Calculated properties

r2SCAN+rVV10 run on α-cristobalite SiO₂(101) with a single-silanol density of 4.9 nm⁻², band of the bend of OH bonded to Si (mixed with the motion of the slab's own bonds; one mode per cell) at the reacting site after the step O-SiMe3* + SiH2Cl2 → O-SiH2Cl* + SiMe3Cl (earlier: SiMe3(NMe2) binds at O-H and loses NMe2 as HNMe2), A_cell = 1.6 nm² (remark: the product may have lower forms; less sure, as it couples to atoms that were held) finished: contrib. of named motion to band = 67 %
r2SCAN on HSE06 geometries run on polar orthorhombic HfO₂ in Pca2₁, F_O–Ti_Hf center, charge -1, spin 1, on the O site with 3 Hf at a mean 2.10 Å, about C1 symmetry, nucleus: O with 3 Hf at 2.10 to 2.16 Å and 1 Ti at 2.19 Å, 2.19 Å from the atom with the most spin (remark: the electron may be partly the host's own; in a test radical the isotropic part was over 25% off the all-electron value) finished: ¹⁷O Fermi contact term = -0.75 MHz, anisotropic ¹⁷O hyperfine coupling constant b (A∥ = a + 2b) = -1.18 MHz
a mean-field microkinetic model on optB88-vdW//rev-vdW-DF2 (worse than guessing on published processes) run on thermal atomic layer deposition of Ni on Ni(111) with Ni[MeC(NMe)2]2 as precursor and N₂H₄ as co-reactant, doses: 10 Pa for 2 s then 100 Pa for 10 s, with 5 s purges, Me-amd: N,N'-dimethylacetamidinate (remark: this model missed its lab check; the model has no sink for the precursor's carbon, so any that stays limits growth; no sign that the precursor is stable; saturation is unsure, as dense layers rebuild the surface) finished: highest temperature of the ALD window, scanned from 50 to 400 °C = 400 °C
DFT (r2SCAN) run on Cl-for-O substitution in amorphous In-Zn oxide with 1 In to every 1 Zn, charge +1, as a chloride ion, with Cl bonded to In at 2.54 Å, In at 2.56 Å, In at 2.72 Å (remark: a learned potential made the glass) finished: highest harmonic LVM wavenumber of the defect in a rigid host = 302 cm⁻¹, net charge on that Cl (Bader partitioning) = -0.65 e
CCSD(T)//ωB97X-D3(BJ) run on the gas-phase protolysis Ti(N(CH3)2)2Cl2 + HI → Ti(N(CH3)2)Cl2I + HN(CH3)2 (remark: the same calculation in ωB97M-V missed its lab check on transition metals' reaction enthalpies) finished: ΔH of reaction at 298 K = -38.4 kJ mol⁻¹
hybrid DFT (HSE06) run on cubic BN, O_N–Va_B center, charge -1, spin 1/2, about Cs symmetry, nucleus: B with 4 N at 1.47 to 1.59 Å, 3.06 Å from the atom with the most spin, mean of 2 alike (remark: in a test radical the isotropic part was over 25% off the all-electron value) finished: ¹¹B isotropic HFCC = -3.59 MHz, b(¹¹B) (A∥ = a + 2b) = 0.74 MHz
LC-ωPBE-D3(BJ)/SMD//B3LYP-D4 run on aqueous oxidation of the Ge-Ge bond of Ge(OGeH3)2(GeH3)-GeH3 (a cluster model of germanium under its native oxide) by peracetic acid, with 3 extra water molecules treated explicitly, 1 mol L⁻¹ etchant, oxidation via a multistep mechanism (remark: this method missed its lab check; the change with temperature is unreliable; ωB97M-V's barriers for Ge and SiGe are far above those from measured etch rates) finished: lg(k/s⁻¹) per bond from Eyring theory at 80 °C and c(etchant) = 1 mol/L = -6.7
HSE06 on r2SCAN geometries run on a-InGaZnO₄ (low density, 4.75 g/cc), In atom (neighbours O at 2.11, 2.21, 2.23, 2.24 and 2.26 Å; nearest metal Zn at 2.96 Å; 1.99 Å from the defect) at an O vacancy holding one H (charge 0; as H on metal; the missing O was bonded to 3 In; nearest metals In at 1.8 Å, In at 2.0 Å, In at 2.2 Å, Zn at 3.1 Å and Zn at 3.3 Å) (remark: not checked against measurements; a learned potential made the glass; it may ionize in a larger cell; this method's Ga and In couplings were 30 to 70% too small in two measured radicals; the isotropic part lacks core polarization; this form is never the stable one in HSE06) finished: Fermi contact term for ¹¹⁵In = 1595 MHz, A_min(¹¹⁵In) (hyperfine principal value of smallest magnitude) = 1544 MHz, middle eigenvalue of the In-115 hyperfine matrix (ordered by magnitude) = 1548 MHz, ¹¹⁵In hyperfine coupling tensor principal component (largest in magnitude) = 1694 MHz
DLPNO-CCSD(T)/CBS//B3LYP-D4 plus ωB97M-V/SMD solvation run on the aqueous cleavage of the Ge-O bond of Ge(OH)3-OSiH3 (a cluster model of SiGe's oxide) by HF, no further explicit waters, etchant at 1 mol/L, associative path (remark: this method missed its lab check) finished: effective activation Gibbs energy at 25 °C (maximum rise above the lowest preceding minimum, reactants included) = 89.0 kJ mol⁻¹, lg(k/s⁻¹) per bond from Eyring theory at 25 °C and c(etchant) = 1 mol/L = -2.8
rev-vdW-DF2 with HSE06 band edges run on ordered Ga₀.₈₇₅Al₀.₁₂₅As in F-43m, Si_As center, ordered alloy, 16e, Ga×4 at 2.46 Å on average, atoms exchanged with elemental reservoirs (remark: not checked against measurements) finished: formation energy (EF = Eg/2) = 1.00 eV, equilibrium charge state for a mid-gap Fermi level = -1 e
DFT (r2SCAN) run on amorphous 1:1:4 indium-gallium-zinc oxide, Zn atom (bonded to 5 O; 2.43 Å from the defect) at interstitial H (charge +1; as a hydroxyl; nearest metals Zn at 2.4 Å, Zn at 2.4 Å, Zn at 2.4 Å, Zn at 2.6 Å and In at 2.7 Å) (remark: not checked against measurements; a learned potential made the glass; includes a lasting rearrangement of the glass; without the cell's charged background, about 0.2 eV higher per unit of positive charge; with the core hole its sign may differ) finished: Zn 1s binding energy shift without final-state effects, relative to the Zn average in the defect-free film = -0.47 eV, Zn 1s binding energy shift without final-state effects, relative to the same atom in the absence of the defect = 0.10 eV
transition-state theory on r2SCAN+rVV10 run on amorphous GeS2, reaction S-S + NH3 → S-NH2 + H-S of one molecule with one S-S bond, at one 2.02 Å bond picked as typical, with the attacked S bonded to 1 S and 1 Ge, and the leaving S to 1 S and 1 Ge at an angle of 105° to the bond (remark: not checked against measurements; a learned potential made the glass; the highest of 2 saddles; no tunnelling or back reaction) finished: log10 of the pre-exponential factor in s⁻¹ at 900 °C, including the zero-point contribution = 12.1
r2SCAN on HSE06 geometries run on sapphire (Al₂O₃), Hf_Al–Mg_Al center, charge +1, spin 1/2, about C1 symmetry, nucleus: Al with 6 O at 1.85 to 1.96 Å, 1.94 Å from the atom with the most spin finished: aluminum-27 nuclear quadrupole coupling eQV_zz/h = 3.45 MHz, local spin population from Voronoi analysis = -0.004 electrons
r2SCAN on HSE06 geometries run on bixbyite In₂O₃ in Ia-3, Zr_In–Oᵢ center, charge 0, spin 1/2, on the In site with 6 O at a mean 2.19 Å, about C1 symmetry, nucleus: In with 6 O at 2.09 to 2.22 Å, 3.8 Å from the atom with the most spin (remark: this charge is never the stable one) finished: ¹¹⁵In nuclear quadrupole coupling constant = 139 MHz, local spin population from Voronoi analysis = 0.001 electrons
r2SCAN+rVV10 run on initially bare Rh(111), after adsorbing 5.4 N per nm², reaction NH3(g) → N(surface) + 3/2 H2(g), 0.75 nm² cell (remark: this method missed its lab check; r2SCAN+rVV10's magnetism here may be an artefact) finished: cumulative average reaction energy up to this coverage, starting from zero = 0.55 eV
rev-vdW-DF2 run on β-Si₃N₄(0001) surface terminated with 6.0 NH₂ and 6.0 NH per nm², band of the Si-N stretch of NH2 bonded to Si (mixed with the motion of the slab's own bonds; one mode per cell) at the reacting site after the step N-HfCl2(NH2)* + NH3 → N-HfCl(NH2)2* + HCl (earlier: HfCl4 binds at N-H and loses Cl as HCl, then NH3 replaces the grafted group's Cl with NH2, releasing HCl), A_cell = 1.5 nm² (remark: not checked against measurements; the product may have lower forms; less sure, as it couples to atoms that were held) finished: infrared intensity I⊥ (per cell, field perpendicular to the surface plane) = 23 km/mol